First-principles data

B3LYP-D4/C-PCM run on second transition state in the aqueous oxidation of the Si-Si bond of SiH2-Si on an edge of a ten-atom cage cut from silicon and capped with H, as on a (100) face (a cluster model of silicon) by H2O2 with NH3, 3 further explicit waters, etchant at 1 mol/L, its parts already together, multistep oxidation; at this point: Si-O forms, Si-Si breaks, O-O breaks and H transfer finished: Si-Si bond distance (bond to the leaving group) = 2.520 Å, imaginary frequency (absolute value) = 505 cm-1
B3LYP-D4/C-PCM run on second transition state in the aqueous cleavage of the Si-Si bond of SiH2-SiH2 in the ring SiH2(SiH2)4 (a cluster model of amorphous silicon) by water, 3 further explicit waters, in pure water, direct path with no adduct; at this point: 2 H transfers finished: Si-Si bond distance (bond to the leaving group) = 3.920 Å, imaginary frequency (absolute value) = 1032 cm-1
B3LYP-D4/C-PCM run on the first transition state in the aqueous cleavage of the Si-Si bond of Si(SiH3)(OH)2-SiH3 (a cluster model of silicon) by OH⁻, no further explicit waters, etchant at 1 mol/L, associative path; at this point: Si-O forms finished: Si-Si bond distance (bond to the leaving group) = 2.346 Å, imaginary frequency (absolute value) = 185 cm-1, Si-O distance (forming bond) = 2.383 Å, bond angle between the attacking and departing groups = 81 deg
B3LYP-D4/C-PCM run on the first intermediate in the aqueous cleavage of the Si-Si bond of SiH2F-SiH3 (a cluster model of silicon) by water (helped by NH3), 3 further explicit waters, etchant at 1 mol/L, associative path; at this point: adduct finished: Si-Si bond distance (bond to the leaving group) = 2.360 Å, Si–O distance to the incoming group = 1.815 Å, angle between the newly bound group and the leaving group at the reaction center = 93 deg